DFT (PBE) gives orthorhombic WMo$_{2}$ [Fmmm, orthorhombic] ((001) in-plane biaxial strain of +1.5%) a longest W–neighbour distance in the first coordination sphere of 2.786 angstrom and a (001) out-of-plane strain of -1.300 %.
SevenNet-0 (machine-learned potential) gives cubic NdRuO$_{3}$ [Pm$\bar{3}$m, cubic] (remark: without LO-TO splitting) a maximum zone-center phonon frequency (no LO-TO splitting) of 683 1/cm.